DFT results

[r2SCAN+D3(BJ)] SbS3 in P-1, No. 2, using the VS3 cell parameters: electronic DOS in a window of about ±0.4 eV centered on the Fermi energy = 0.280 states/eV per atom
[r2SCAN] ordered AlP0.4As0.6 in I-4m2, No. 119, at 4 GPa: volume = 20.9 Å^3/atom